Computed values

Calculations on tetragonal Ir$_{10}$CoNi (I4/mmm) with HSE06 (remark: doubtful) yield an energy relative to the composition-weighted average of Ir$_{5}$Ni and Ir$_{5}$Co in their P4/mmm forms of -25.76 meV per atom.
Calculations on tetragonal B$_{2}$PAs (P$\bar{4}$m2) (+0.75% biaxial strain in the (100) plane) with GFN1-xTB (tight binding) yield a V/N of 12.7 Å³/atom.